Calculated properties

We ran r²SCAN on Ag$_{4}$TeO$_{5}$ (I4/m, tetragonal) (temperature: 500, phases: crystal) and found that its V$_{cryst}$ (AIMD, 500 K) is 14.30 Å^3/atom.